Computed values

DyLiTe2 (P-3m1, trigonal) | r²SCAN+rVV10 | main component Vzz of the EFG tensor at Li 0.00 ×10²¹ V/m² | main component Vzz of the EFG tensor at Te 1.52 ×10²¹ V/m² | EFG asymmetry (Te) 0.00
La8NP3Se4 (R-3m, rhombohedral) | r²SCAN+rVV10 | main component Vzz of the EFG tensor at P -0.40 ×10²¹ V/m² | EFG asymmetry (P) 0.99 | main component Vzz of the EFG tensor at N 0.27 ×10²¹ V/m² | EFG asymmetry (N) 0.00 | magnitude of CQ(N) 0.135 MHz | highest ν_NQR(N) 0.101 MHz
BaIrNiSi2 (I-4m2, tetragonal) | r2SCAN meta-GGA | main component Vzz of the EFG tensor at Ba -10.1 ×10²¹ V/m² | EFG asymmetry (Ba) 0.00 | magnitude of CQ(Ba) 57.9 MHz | highest ν_NQR(Ba) 28.9 MHz | main component Vzz of the EFG tensor at Ni -0.69 ×10²¹ V/m² | EFG asymmetry (Ni) 0.00
PdGeTeO6 (P-31c) | r2SCAN meta-GGA | main component Vzz of the EFG tensor at Ge 2.41 ×10²¹ V/m² | EFG asymmetry (Ge) 0.00 | magnitude of CQ(Ge) 11.4 MHz | highest ν_NQR(Ge) 1.91 MHz | main component Vzz of the EFG tensor at Te 5.09 ×10²¹ V/m² | EFG asymmetry (Te) 0.00
Bi2CuO6Ta (P21/c, monoclinic) | r2SCAN meta-GGA | main component Vzz of the EFG tensor at Bi -41.1 ×10²¹ V/m² | EFG asymmetry (Bi) 0.30 | magnitude of CQ(Bi) 419 MHz | highest ν_NQR(Bi) 69.3 MHz | main component Vzz of the EFG tensor at Cu 11.9 ×10²¹ V/m² | EFG asymmetry (Cu) 0.36
AgAs3Ba2Pt4 (P-4m2, tetragonal) | r2SCAN meta-GGA | main component Vzz of the EFG tensor at Ba 0.77 ×10²¹ V/m² | EFG asymmetry (Ba) 1 | magnitude of CQ(Ba) 4.38 MHz | highest ν_NQR(Ba) 2.53 MHz | main component Vzz of the EFG tensor at Ag 4.79 ×10²¹ V/m² | EFG asymmetry (Ag) 0.00
B2CoLaRu (I-4m2, tetragonal) | r2SCAN meta-GGA | main component Vzz of the EFG tensor at B 1.16 ×10²¹ V/m² | EFG asymmetry (B) 0.41 | magnitude of CQ(B) 1.14 MHz | highest ν_NQR(B) 0.585 MHz
CuIrF6 (P-1) | r²SCAN+U | main component Vzz of the EFG tensor at Cu 25.5 ×10²¹ V/m² | EFG asymmetry (Cu) 0.53 | magnitude of CQ(Cu) 136 MHz | highest ν_NQR(Cu) 70.9 MHz